Calculated properties

When In2 La1 Pd1 [No. 225] is calculated with DFT (PBEsol), the bulk modulus B is 79 GPa. We ran DFT (PBEsol) on NaLiCa2SbP [Pm] and found that its bulk modulus B is 35 GPa. We ran DFT (PBEsol) on Ca2 Hf1 P2 Sb2 Zr1 [No. 10] and found that its bulk modulus B is 70 GPa. We ran DFT (PBEsol) on Mo1 Ru1 V1 W1 [No. 216] and found that its bulk modulus B is 287 GPa. We ran DFT (PBEsol) on Cr1 Ir4 Ru2 Ti1 [No. 123] and found that its bulk modulus B is 330 GPa. When ZrZnGa [C2/m] is calculated with SevenNet-0 (machine-learned potential), the bulk modulus B is 101 GPa. When Cd2 Hg2 S5 Zn1 [No. 8] is calculated with PET-MAD-S 1.6 (machine-learned potential), the bulk modulus B is 60 GPa. When Pd7 Sr1 [No. 225] is calculated with SevenNet-l3i5 (machine-learned potential), the bulk modulus B is 131 GPa. We ran DFT (PBEsol) on Cu2AsTe [P-6m2] and found that its bulk modulus B is 103 GPa. When In2 O1 Ti6 [No. 225] is calculated with r2SCAN meta-GGA, the bulk modulus B is 135 GPa. When F7 Lu1 Rb1 Y1 [No. 38] is calculated with DFT (PBEsol), the bulk modulus B is 62 GPa. We ran MACE-MPA-0 (machine-learned potential) on B4 Hf1 Ni4 Zr1 [No. 65] and found that its bulk modulus B is 208 GPa.